{"compound": "monoclinic Al₂Ti₂O₇", "space_group": "C2/c", "system": "uniaxial strain ∥ [001]: +0.75%", "method": "HSE12", "theoretical electronic band gap [eV]": 5.82}
{"compound": "trigonal BaZn₇O₈", "space_group": "P3m1", "method": "HSE06", "theoretical electronic band gap [eV]": 2.47}
{"compound": "Cu2MnSiS3Se", "space_group": "Cm", "system": "on the lattice of Cu2CdSiS3Se", "method": "HSE06", "theoretical electronic band gap [eV]": 2.40}
{"compound": "AlB2-type TaB₂", "space_group": "P6/mmm", "method": "WC", "theoretical electronic band gap [eV]": 0.00, "lab value": "band gap 0 eV (metallic, no gap)"}
{"compound": "monoclinic MgCu₂In₂S₅", "space_group": "Cm", "method": "HSE06", "theoretical electronic band gap [eV]": 0.83}
{"compound": "hexagonal Pd₃Co", "space_group": "P6₃/mmc", "method": "r2SCAN", "theoretical electronic band gap [eV]": 0.00}
{"compound": "monoclinic GeF₄", "space_group": "C2/c", "method": "vdW-DF-cx", "theoretical electronic band gap [eV]": 5.21}
{"compound": "orthorhombic Y₅P₄S", "space_group": "Immm", "method": "PBEsol+U", "theoretical electronic band gap [eV]": 0.00}